DFT results

compound  system  functional  remark  E<sub>B</sub>(Ir 4f7/2) (E<sub>F</sub> = 0, calibrated to one experimental line) [eV]  Ir 4f7/2 core-level shift with respect to the substrate line [eV]
uncovered (111) face of iridium  surface Ir atom (bonded to 9 Ir, and to C of the adsorbate; 0.1 Å above the adsorbate-free surface's top heavy atom) beside the adsorbed product of the step GaMe3 → GaMe2* + Me*, coverage 0.98 per nm²  RPBE ΔSCF on r2SCAN+rVV10 geometries  its lab check passed, but had no case like this; the product may have lower forms  60.48  -0.32